Simulation summary

orthorhombic Zr4Co in Ibam, (010) surface plane, 6.3 Å film
functional: DFT-PBEsol
density of states within about 0.2 eV of the Fermi level: 1.607 states/eV per atom